Computed values

DFT (r2SCAN) predicts that orthorhombic Sc3CSe2 (Immm) has a daylight through a 10 nm film of 47 %, a width of hyperbolic range of 0.38 eV and a mean interband ε2 from 800 to 2500 nm of 1.6. DFT (r2SCAN) predicts that orthorhombic BaSrAu2 (Amm2) has a daylight through a 10 nm film of 61 %, a width of hyperbolic range of 0.00 eV and a mean interband ε2 from 800 to 2500 nm of 24.